{"formula": "VAu2", "sg": "Cmcm, orthorhombic", "case": "uniaxial [100] strain of -4.5%, laterally clamped", "xc": "DFT-PBEsol", "density of states within about 0.4 eV of the Fermi level [states/eV per atom]": 0.929, "largest spin moment on one atom [μB]": 1.724, "energy relative to the unstrained cell [meV/atom]": 30.35, "uniaxial stress, positive in tension [GPa]": -15.88}
{"formula": "CaFeIrGe2", "sg": "F222, orthorhombic", "case": "ordered variant in F222", "xc": "EV93", "density of states within about 0.4 eV of the Fermi level [states/eV per atom]": 0.651, "spin polarisation near the Fermi level [%]": -28.01, "largest spin moment on one atom [μB]": 2.283}
{"formula": "Ti3TaC3", "sg": "Cmcm", "xc": "DFT-PBEsol", "density of states within about 0.4 eV of the Fermi level [states/eV per atom]": 0.359, "shear modulus (Hill average) [GPa]": 145.9, "Young's modulus (Hill average) [GPa]": 363.7, "Poisson's ratio (Hill average)": 0.246, "longitudinal speed of sound in a polycrystal [km/s]": 7.590, "transverse speed of sound in a polycrystal [km/s]": 4.404}
{"formula": "La2YMn4Sn4", "sg": "Immm", "xc": "DFT-PBEsol", "remark": "not the ground state", "density of states within about 0.4 eV of the Fermi level [states/eV per atom]": 1.010, "spin polarisation near the Fermi level [%]": -40.79, "largest spin moment on one atom [μB]": 3.212}
{"formula": "1T-CrS2", "xc": "r²SCAN+rVV10", "density of states within about 0.4 eV of the Fermi level [states/eV per atom]": 0.517, "spin polarisation near the Fermi level [%]": 71.71, "largest spin moment on one atom [μB]": 2.647}
{"formula": "Fe5Al6", "sg": "Immm, orthorhombic", "case": "-1% equibiaxial strain in (010)", "xc": "DFT (r2SCAN)", "density of states within about 0.4 eV of the Fermi level [states/eV per atom]": 0.635, "spin polarisation near the Fermi level [%]": -41.89, "largest spin moment on one atom [μB]": 2.179}
{"formula": "Mg8Cu5AuGe2", "sg": "C2/m, monoclinic", "case": "at 4 gigapascals", "xc": "DFT-PBEsol", "density of states within about 0.4 eV of the Fermi level [states/eV per atom]": 0.275}
{"formula": "TaW3Se8", "sg": "P-6m2", "case": "-1.6% biaxial strain in the (0001) plane", "xc": "DFT (r2SCAN)", "density of states within about 0.4 eV of the Fermi level [states/eV per atom]": 0.228}
{"formula": "Ni7Zn3", "sg": "C2/m, monoclinic", "case": "FM", "xc": "DFT (r2SCAN)", "density of states within about 0.4 eV of the Fermi level [states/eV per atom]": 0.793, "spin polarisation near the Fermi level [%]": -46.36, "largest spin moment on one atom [μB]": 0.490}
{"formula": "Sc3Li4Si4", "sg": "Immm", "xc": "DFT-PBEsol", "density of states within about 0.4 eV of the Fermi level [states/eV per atom]": 0.269}
{"formula": "CoPdO3", "sg": "R-3, rhombohedral", "xc": "DFT (LDA)", "density of states within about 0.4 eV of the Fermi level [states/eV per atom]": 0.675}
{"formula": "orthorhombic Ni2Si", "xc": "DFT (r2SCAN)", "density of states within about 0.4 eV of the Fermi level [states/eV per atom]": 0.392}